Simulation summary

When an additional S atom in a-Ti₄₂Si₈N₅₀ (in one cell, at the highest saddle of the easiest endless path, with nearby atoms Ti 2.36, Ti 2.54, N 2.55, Ti 2.56, N 2.64, Ti 2.67, Ti 2.74, Ti 2.98 Å away) is calculated with r2SCAN meta-GGA (remark: a learned potential made the glass), the AIM charge of S is -1.05 e, the approximate partial volume of S is 8.6 Å^3 and the maximum atomic displacement in the host (occurring for N) is 1.26 angstrom.